Computed values

With r2SCAN, we obtain for Sc$_{10}$B$_2$Cl$_{15}$ (#2) an average net Bader charge per Sc atom of 1.67 e, an average net Bader charge per B atom of -2.46 e and an average net Bader charge per Cl atom of -0.78 e.

With r2SCAN, we obtain for GaInCu$_2$Pd$_2$Zr$_2$ (#115) a reflectance (λ = 450 nm) of 43 %, a reflectance (λ = 550 nm) of 40 %, a reflectance (λ = 633 nm) of 49 % and a reflectance (λ = 650 nm) of 50 %.